Hg3Cd2STe4 in Cm, No. 8
functional: optPBE-vdW
remark: doubtful: it includes the strain energy of another functional's geometry
formation energy from the elements: -0.22 eV/atom

SnAg2Pd3 in P2/m, No. 10, point defect Zn_Pd (next to 6 Ag, 4 Pd and 2 Sn), 1-in-12 replacement
functional: PBEsol
substitutional energy: 0.36 eV